K2Cr2SiSe6 (space group C2/m)
functional: r2SCAN+rVV10
effective mass of electrons: 2.20 m₀

LaFe2Al (space group Pmma)
functional: DFT (r2SCAN)
normalized volume derivative of the magnetic moment, (V/M)(dM/dV): 0.72
bulk modulus B: 66.9 GPa

Cs3Sm2TbTe6 (space group C2/m)
functional: r2SCAN+rVV10 shifted to the HSE06 gap
remark: 4f levels left out
calculated E_onset − Eg: 0.83 eV
absorption threshold for vertical transitions at α = 10 μm⁻¹: 2.78 eV
coefficient of direct absorption for 589 nm light: 0.00 per μm
η_max of an ideal 0.5 μm thick solar cell (direct transitions only): 5.8 %

C8H9N3O3 (space group P21)
functional: r2SCAN+rVV10
effective electron mass in the a direction: 5.5 m₀
conduction-band effective mass along b: 14 m₀
out-of-plane (⊥ ab) electron effective mass m*: 48 m₀